Task: estimate the MACE-MPA-0 (machine-learned potential) result for SrHfCo2Ga10 (space group Pmmm).
Answer: bulk elastic modulus 81 GPa

Measurements on unstrained TiC (cubic, Fm-3m) find a bulk modulus of 242 GPa (polycrystal, 293 K).
Task: estimate the PET-OMat-S (machine-learned potential) result for cubic TiC (space group Fm-3m, no. 225) (using the HfC cell parameters).
Answer: bulk elastic modulus 94 GPa